DFT results

GGA-PBEsol gives BaMgO2 in P4/mmm (remark: doubtful: the cell and its end members may not have kept one structure) a mixing enthalpy with respect to Fm-3m MgO and Fm-3m BaO of 601.5 meV per atom. r2SCAN+D4 predicts that Ba3MgO4 in Pm-3m (remark: doubtful: the cell and its end members may not have kept one structure) has a mixing enthalpy with respect to Fm-3m MgO and Fm-3m BaO of 410.0 meV per atom.